First-principles data

- Pt2Sr3O6 (space group #15), absolute temperature 600 K: r²SCAN lattice thermal conductivity within one 100 nm grain (a) 2.5 W/(m K), lattice thermal conductivity within one 100 nm grain (b) 1.4 W/(m K), lattice thermal conductivity within one 100 nm grain (c) 2.4 W/(m K)
- Cr2O(PO4) (space group C2/c), at 300 K: r2SCAN+U lattice thermal conductivity within one 100 nm grain (a) 6.9 W/(m K), lattice thermal conductivity within one 100 nm grain (b) 4.0 W/(m K), lattice thermal conductivity within one 100 nm grain (c) 4.4 W/(m K)